- InGaZnO₄ in the amorphous state, In atom (bonded to 5 O; 2.63 Å from the defect) at an O vacancy holding two H (charge 0; as one H on metal and a hydroxyl; the missing O was bonded to 3 In; nearest metals In at 2.0 Å, In at 2.1 Å, In at 2.3 Å, Zn at 3.0 Å and Zn at 3.2 Å): HSE06 on r2SCAN geometries (remark: such values missed their lab check, which had only other elements; a learned potential made the glass; it may ionize in a larger cell; includes a lasting rearrangement of the glass; the sign means little, as η is near 1) quadrupole coupling C_Q of ¹¹⁵In -234 MHz